DFT results

formula & theory & remark & reaction energy relative to isolated adsorbed species, without coadsorbate interactions [eV] \\
\hline
dissociation of adsorbed MoF$_3$ into adsorbed MoF$_2$ and F on Mo(111) & optB88-vdW//rev-vdW-DF2 & this method puts whole depositions too far uphill & -0.01 \\